Calculated properties

- Ca3Mg4(101) surface (I4/mmm), 7.4 Å thick layer: r2SCAN mean distance to the nearest neighbour 3.221 Å, distance between the film's outermost nuclei 6.131 Å, shortest distance between two atoms 3.047 Å
- Al2NiSr(001) surface (Cmcm), 10.7 Å thick layer: r2SCAN mean distance to the nearest neighbour 2.568 Å, distance between the film's outermost nuclei 9.397 Å, shortest distance between two atoms 2.383 Å
- Hf2Zn3(001) surface (Cmcm), 6.3 Å thick layer: r2SCAN mean distance to the nearest neighbour 2.638 Å, distance between the film's outermost nuclei 4.443 Å, shortest distance between two atoms 2.491 Å
- NTaW(10-10) surface (P31m), 9.0 Å thick layer: r2SCAN mean distance to the nearest neighbour 2.062 Å, distance between the film's outermost nuclei 7.522 Å, shortest distance between two atoms 1.978 Å
- ordered AlAs0.5Sb0.5(11-20) surface (P3m1), 8.3 Å thick layer: HSE06 mean distance to the nearest neighbour 2.506 Å, distance between the film's outermost nuclei 7.154 Å, shortest distance between two atoms 2.396 Å
- Ag6Ba2In(10-11) surface (P-3m1), 8.2 Å thick layer: r2SCAN mean distance to the nearest neighbour 2.894 Å, distance between the film's outermost nuclei 7.375 Å, shortest distance between two atoms 2.743 Å
- ordered MgSe0.5Te0.5(110) surface (I-42d), 8.8 Å thick layer: HSE06 mean distance to the nearest neighbour 2.581 Å, distance between the film's outermost nuclei 7.056 Å, shortest distance between two atoms 2.492 Å
- BaMo3Te3(0001) surface (P63/m), 9.1 Å thick layer: r2SCAN mean distance to the nearest neighbour 2.800 Å, distance between the film's outermost nuclei 7.250 Å, shortest distance between two atoms 2.444 Å
- ThIrAl (P-62m), (10-10) surface, 18.5 Å film: r2SCAN mean distance to the nearest neighbour 2.761 Å, distance between the film's outermost nuclei 17.34 Å, shortest distance between two atoms 2.575 Å
- Ba2V2O7 (barium divanadate) (C2/m), (110) surface, 6.2 Å thick layer: HSE06 mean distance to the nearest neighbour 1.837 Å, distance between the film's outermost nuclei 4.522 Å, shortest distance between two atoms 1.655 Å
- TlMnCl3 (thallium manganese trichloride) (Pnma), (010) surface, 3.8 Å thick layer: HSE06 mean distance to the nearest neighbour 2.491 Å, distance between the film's outermost nuclei 2.884 Å, shortest distance between two atoms 2.336 Å
- ordered In0.5Al0.5N(010) surface (Pna21), 10.0 Å thick layer: HSE06 mean distance to the nearest neighbour 1.911 Å, distance between the film's outermost nuclei 8.546 Å, shortest distance between two atoms 1.778 Å
- ordered Sn0.5Ge0.5Se0.625Te0.375 (Pm), two-dimensional structure, 2L: r²SCAN+rVV10 mean distance to the nearest neighbour 2.669 Å, height between the outermost atoms 20.91 Å, mean spacing of the layers 11.78 Å
- MoW5(110) surface (P4/mmm), 6.7 Å thick layer: r2SCAN mean distance to the nearest neighbour 2.678 Å, distance between the film's outermost nuclei 4.393 Å, shortest distance between two atoms 2.657 Å
- Ba3NF3 (P21/m), (010) surface, 6.0 Å film: r2SCAN mean distance to the nearest neighbour 2.530 Å, distance between the film's outermost nuclei 6.758 Å, shortest distance between two atoms 2.431 Å
- CdFrP(100) surface (P4/nmm), 20.2 Å thick layer: HSE06 mean distance to the nearest neighbour 2.983 Å, distance between the film's outermost nuclei 18.78 Å, shortest distance between two atoms 2.526 Å
- Sc5ZrAu4 (P4/mmm), (101) surface, 9.8 Å film: r2SCAN mean distance to the nearest neighbour 2.845 Å, distance between the film's outermost nuclei 8.981 Å, shortest distance between two atoms 2.766 Å
- TaPt (P4/mmm), (110) surface, 13.8 Å film: r2SCAN mean distance to the nearest neighbour 2.777 Å, distance between the film's outermost nuclei 11.94 Å, shortest distance between two atoms 2.745 Å
- O3Sr2Zn(001) surface (C2/c), 5.9 Å thick layer: HSE06 mean distance to the nearest neighbour 2.078 Å, distance between the film's outermost nuclei 4.938 Å, shortest distance between two atoms 1.902 Å
- Au2BiCu2Sn3(11-20) surface (P3m1), 8.6 Å thick layer: r2SCAN mean distance to the nearest neighbour 2.657 Å, distance between the film's outermost nuclei 6.813 Å, shortest distance between two atoms 2.608 Å
- AlAu3In(010) surface (P21/m), 8.5 Å thick layer: r2SCAN mean distance to the nearest neighbour 2.664 Å, distance between the film's outermost nuclei 7.045 Å, shortest distance between two atoms 2.597 Å
- MgNiPt2(100) surface (I4/mmm), 3.9 Å thick layer: r2SCAN mean distance to the nearest neighbour 2.518 Å, distance between the film's outermost nuclei 2.751 Å, shortest distance between two atoms 2.475 Å
- ordered ZnS0.2Se0.4Te0.4(100) surface (I-4m2), 6.1 Å thick layer: HSE06 mean distance to the nearest neighbour 2.448 Å, distance between the film's outermost nuclei 4.696 Å, shortest distance between two atoms 2.315 Å
- ZrTaAlC (P63mc), (10-10) surface, 5.5 Å film: r2SCAN mean distance to the nearest neighbour 2.313 Å, distance between the film's outermost nuclei 5.625 Å, shortest distance between two atoms 2.106 Å